The Rh-C pair (Rh on Cu's site and interstitial C) in Cu in Fm-3m (108-site supercell, 3.09 Å apart, sharing 3 host neighbours, C beside 6 Cu) was studied in RPBE on rescaled r²SCAN geometries (remark: not checked against measurements; may not be converged with the k-mesh), where its binding energy (positive for attraction) equals -0.036 eV.
Within RPBE on r²SCAN+rVV10 geometries, isolated Sn atom on a suspended pristine 1H-WS2 monolayer (remark: the same calculation in r2SCAN+rVV10 missed its lab check) is found to have an E_bind at the most favourable binding site, free-atom reference, positive when bound of 0.47 eV and an ETS (through-sheet penetration, free atom = 0) of 7.24 eV.
one Mo atom on free-standing pristine monolayer h-BN, at 4% biaxial tension was studied in HSE06+rVV10 on r²SCAN+rVV10 geometries (remark: the same calculation in r2SCAN+rVV10 missed its lab check), where its E_bind at the most favourable binding site, free-atom reference, positive when bound equals 0.25 eV and its ETS (through-sheet penetration, free atom = 0) equals 4.52 eV.
one Pt atom on free-standing graphene bearing a double vacancy with 4 rim substitutions alternating between N and O was studied in rev-vdW-DF2 on r²SCAN+rVV10 geometries (remark: the same calculation in r2SCAN+rVV10 missed its lab check), where its E_bind at the most favourable binding site, free-atom reference, positive when bound equals 3.06 eV, its ETS (through-sheet penetration, free atom = 0) equals -2.16 eV, its energy at the most stable site relative to an adatom on the pristine sheet equals -1.20 eV and its energy of the penetration transition state referenced to the adatom on the pristine sheet equals -0.30 eV.